{"formula": "Ag3BrI2", "sg": "Imm2", "case": "(010) surface, 13.5 Å film", "xc": "TASK", "ionization energy [eV]": 6.21}
{"formula": "CsCaMnCl6", "sg": "C2", "case": "Se substitutional on Cl (SeCl) (site 1 of 3), 1 out of 18", "xc": "EV93", "net spin moment of the cell [μB]": 11, "largest spin moment on one atom [μB]": 4.097}
{"formula": "Ag2Cu7", "sg": "I4/mmm", "case": "(001) facet, t_film = 15.2 Å", "xc": "hybrid DFT (HSE06)", "remark": "doubtful", "work function [eV]": 4.21}
{"formula": "NbIr2Cu", "case": "(100) slab, thickness ≈ 8 Å, indexed as {110} in the underlying tetragonal cell, Zn substituted for the outermost Cu", "xc": "HSEsol+SOC", "theoretical band gap [eV]": 0.00}